HfRh (Immm) | DFT (r2SCAN) | imaginary part of the dielectric constant due to interband transitions at 3 eV: 12 | imaginary part of the dielectric constant due to interband transitions at 5 eV: 15
LiBaScSe<sub>3</sub> (Cmcm) | r2SCAN + SOC | E<sub>g</sub> (r2SCAN+SOC): 1.38 eV
Mg<sub>3</sub>Ti<sub>2</sub>Al<sub>18</sub> (Fd-3m) | DFT (r2SCAN) | imaginary part of the dielectric constant due to interband transitions at 0.5 eV: 139 | imaginary part of the dielectric constant due to interband transitions at 0.75 eV: 91 | imaginary part of the dielectric constant due to interband transitions at 1 eV: 96 | imaginary part of the dielectric constant due to interband transitions at 1.25 eV: 73 | imaginary part of the dielectric constant due to interband transitions at 1.5 eV: 53 | imaginary part of the dielectric constant due to interband transitions at 2 eV: 33
TaFe<sub>2</sub>Ni<sub>9</sub> (P4/mmm) | DFT (r2SCAN) | calculated band gap with SOC: 0.00 eV
Sr<sub>4</sub>CaTa<sub>3</sub>O<sub>12</sub> (Im-3m) | DFT (r2SCAN) | C<sub>11</sub>: 328 GPa | C<sub>12</sub>: 78.3 GPa | C<sub>44</sub>: 63.2 GPa
KGd(CO3)F2 (Fddd) | DFT (r2SCAN) | C 2p PDOS per atom integrated over occupied states: 1.4 | C 2p-band center vs. VBM (occupied states): -5.90 eV | O 2p PDOS per atom integrated over occupied states: 4.8 | O 2p-band center vs. VBM (occupied states): -2.99 eV | F 2p PDOS per atom integrated over occupied states: 5.6 | F 2p-band center vs. VBM (occupied states): -3.25 eV
Pb<sub>3</sub>IrO<sub>7</sub> (Cmcm) | hybrid DFT (HSE06) | calculated smallest direct gap: 0.72 eV
NiS<sub>3</sub>O<sub>9</sub> (Cc) | r2SCAN+U | hole effective mass at 11 degrees from the crystallographic c direction: 4.9 m0 | hole effective mass along the b axis: 7.3 m0 | hole eff. mass (11° from bc-plane normal): 7.7 m0
Sr<sub>3</sub>Ag<sub>3</sub>Al (C2/m) | DFT (r2SCAN) (remark: metallic, and in good metals electrons carry most of the heat) | ratio of bulk to shear moduli (K/G): 2.51 | longitudinal elastic wave velocity (v<sub>l</sub>): 3.22 km/s | S-wave velocity V<sub>S</sub>: 1.64 km/s | v<sub>m</sub>: 1.84 km/s | T<sub>D</sub>: 178 K | minimum lattice thermal conductivity: 0.38 W/m·K
C<sub>6</sub>H<sub>7</sub>N<sub>2</sub>NaO<sub>6</sub> (P-1) | r2SCAN+rVV10 | electron effective mass m<sub>e</sub>* (3° off the b-axis): 3.8 m0 | electron effective mass at 13° from the normal to the ab plane: 27 m0
GdPdPtIn (P63mc) | DFT (r2SCAN) | position of the reflectivity dip: 430 nm | reflectivity at the bottom of the spectral dip: 39 %
BaSc<sub>2</sub>Te<sub>4</sub> (Pnma) | r2SCAN+rVV10 | a-axis hole effective mass: 0.21 m0 | c-axis hole effective mass: 0.81 m0 | hole effective mass along the b axis: 1.4 m0